Computed values

| Compound | Space group | Theory | DD-r²SCANH direct–fundamental gap difference E_g,dir − E_g [eV] |
|---|---|---|---|
| Cu2CdSiSeS3 | Cm, no. 8 | DD-r2SCANH with spin-orbit coupling | 0.00 |
| CaAlF5 | P21/c, no. 14 | DD-r2SCANH | 0.00 |
| K2Ag2GeS4 | Fddd, no. 70 | DD-r2SCANH with spin-orbit coupling | 0.00 |
| La2OSe2 | P21/c, no. 14 | DD-r2SCANH with spin-orbit coupling | 0.07 |
| Hg3(BO3)(PO4) | Pna21, no. 33 | DD-r2SCANH with spin-orbit coupling | 0.20 |
| ilmenite-type MgSnO3 | - | DD-r2SCANH with spin-orbit coupling | 0.21 |
| CaSbF5 | Cc | DD-r2SCANH with spin-orbit coupling | 0.02 |
| skutterudite Sn3Ir2Se3 | R-3 | DD-r2SCANH with spin-orbit coupling | 0.00 |
| ordered Mg0.5Cd0.5S | I-42d, no. 122 | DD-r2SCANH with spin-orbit coupling | 0.00 |
| Ba3TaAs3O | Pnma | DD-r2SCANH with spin-orbit coupling | 0.03 |
| Ca2PbO4 | Pbam | DD-r2SCANH with spin-orbit coupling | 0.30 |
| Y2Ge3O9 | P63/m | DD-r2SCANH with spin-orbit coupling | 0.13 |
| LaBN2 | P-1, no. 2 | DD-r2SCANH with spin-orbit coupling | 0.18 |
| La2Pd2O7 | Fd-3m, no. 227 | DD-r2SCANH with spin-orbit coupling | 0.43 |
| IrAsSe | P213, no. 198 | DD-r2SCANH with spin-orbit coupling | 0.48 |
| K2Hg3Ge2Se8 | Aea2, no. 41 | DD-r2SCANH with spin-orbit coupling | 0.47 |
| CaZn2P2 | P-3m1, no. 164 | DD-r2SCANH with spin-orbit coupling | 0.37 |
| CuAl2AsSe2 | I-4m2, no. 119 | DD-r2SCANH with spin-orbit coupling | 0.00 |
| KLiS2O7 | P-1, no. 2 | DD-r2SCANH | 0.00 |
| LiBiSi2O6 | C2/c | DD-r2SCANH with spin-orbit coupling | 0.23 |
| Ag5SbS4 | Cmc21 | DD-r2SCANH with spin-orbit coupling | 0.01 |
| Al2Te3 | Cc, no. 9 | DD-r2SCANH with spin-orbit coupling | 0.18 |
| CdC2O2N2H6I2 | P-1, no. 2 | DD-r2SCANH with spin-orbit coupling | 0.10 |
| MgHgCd2Te4 | I-42m | DD-r2SCANH with spin-orbit coupling | 0.00 |